Compound & Space group & Case & Method & Remark & Isotropic ¹⁹⁹Hg hyperfine coupling a [MHz] & Axial ¹⁹⁹Hg hyperfine coupling b (A∥ = a + 2b) [MHz] \\
\hline
monoclinic InGaZnO4 (IGZO) & #10 & Hg incorporated on the Ga sublattice, Ga and Zn ordered in rows, charge 0, spin 1/2, about Cs symmetry, nucleus: Hg with 5 O at 2.09 to 2.21 Å, part of the defect, 2.18 Å from the atom with the most spin & DD-PBE0 on HSE06 geometries & the isotropic part lacks core polarization & -1913 & 135 \\